First-principles data

We ran DFT-r2SCAN on Hf4Sc3N8 (R-3m, No. 166) and found that its bulk modulus K is 216 GPa.